Simulation summary

When triclinic C<sub>22</sub>H<sub>16</sub>Cl<sub>4</sub>CuS<sub>18</sub> (P-1) is calculated with r2SCAN+rVV10, the hole mass (at 14° from [1−10]) is 7.2 m_e and the hole mass (at 14° from the normal to the ab plane) is 18 m_e.
When CmSbBr6 (C2) is calculated with r2SCAN+rVV10, the hole mass (at 18° from the normal to the bc plane) is 1.3 m_e, the hole mass (at 18° from c) is 2.6 m_e and the hole mass (along b) is 3.4 m_e.